Calculated properties

## Ge6SSe3Te2 (space group P3m1, No. 156), neutral V_Te defect (site 2 of 2), 36-atom host supercell
DFT-HSE06 results
calculated energy gap between occupied and unoccupied states: 0.000 eV

## stannite Cu2ZnSiTe4 (space group I-42m, No. 121), In_Si defect, substitution level 1/4
DFT-HSE06 results
calculated largest energy gap near the Fermi level: 0.790 eV
calculated energy gap between occupied and unoccupied states: 0.000 eV
experimental value: undoped Cu2ZnSiTe4 (tetragonal, I-42m): band gap = 1.47 eV

## ordered GaAs0.125Sb0.875 (space group Amm2, No. 38)
r2SCANh results
calculated largest energy gap near the Fermi level: 0.788 eV
calculated energy gap between occupied and unoccupied states: 0.788 eV

## La3Rh9B2Ge (space group P-3m1)
DFT-PBEsol results
formation enthalpy: -0.62 eV/atom

## ilmenite NiTiO3 (space group R-3), N substituting for O, 1 in 24
DFT-HSE06 results
remark: not the ground state; doubtful
calculated largest energy gap near the Fermi level: 1.591 eV

## body-centered cubic V, Mo_V defect, substitution level 1/32
DFT-r2SCAN results
density of electronic states g(E) within roughly 0.4 eV on either side of the Fermi level: 1.536 states/eV per atom

## Rb6AlSb3 (space group P2_1/m, No. 11), neutral V_Sb defect (8-fold site), pure-element reservoirs, 40-atom supercell
DFT-PBEsol results
formation enthalpy: 2.35 eV

## Ni2AgCuIn8(110) surface (space group P422, No. 89), 13.9 Å thick
r2SCAN+rVV10 results
work function Φ: 4.59 eV

## C15 NbCr2, Au_Nb defect, substitution level 1/8
MACE-MPA-0 (machine-learned potential) results
substitution energy E_sub: 0.61 eV

## Sr2NiPt3Ge4 (space group P-4m2, No. 115)
DFT-HSE06 results
calculated energy gap: 0.00 eV

## Zr6C5O (space group C2/m)
DFT-r2SCAN results
density of electronic states g(E) within roughly 0.4 eV on either side of the Fermi level: 0.218 states/eV per atom

## Rb4IBr3F4 (space group Amm2, No. 38)
DFT-HSE06 results
volumetric mass density: 3.801 g/cm^3
average nearest-neighbor distance: 2.578 Å
a-axis lattice constant: 5.802 Å
length of lattice vector b: 5.815 Å
unit-cell edge length c: 20.31 Å
mean bond length at the I site for 2-fold coordination: 2.460 Å

## HfZr2S2Se4 (space group Cm)
MACE-MPA-0 (machine-learned potential) results
remark: doubtful: it includes the strain energy of another functional's geometry
formation enthalpy: -1.41 eV/atom

## Co3Ni5 (space group Pmm2, No. 25), neutral Co_Ni defect (site 4 of 5), supercell of 32 atoms, under cobalt-rich conditions
MACE-MPA-0 (machine-learned potential) results
formation enthalpy: -0.04 eV

## CaRh2GeP(100) surface (space group I4mm, No. 107), 6.0 Å thick
DFT-HSE06 results
work function Φ: 3.96 eV

## Ni3Sb(111) surface (space group Pm-3m, No. 221), 8.5 Å thick
DFT-PBEsol results
density of electronic states g(E) within roughly 0.2 eV on either side of the Fermi level: 0.720 states/eV per atom